Computed values

Ar at the Mo Σ3 (111) symmetric tilt GB with [1-10] tilt axis (bcc), solute on the roomiest Mo site, 0.69 nm² of boundary per solute atom
functional: r²SCAN
remark: this method missed its lab check
segregation energy from a substitutional site in bulk Mo (negative if bound): -1.76 eV